Calculated properties

PBEsol gives MoSi$_{2}$ in I4/mmm (C11b, (100) biaxial tension, in-plane ε$_{1}$ = ε$_{2}$, out-of-plane σ$_{3}$ = 0) (remark: not checked against measurements; in r2SCAN an instability sets in before the peak) an ideal biaxial tensile strength σ$_{id}$ (first peak in true stress) of 30.6 GPa and an engineering strain at the ideal biaxial strength of 12 %.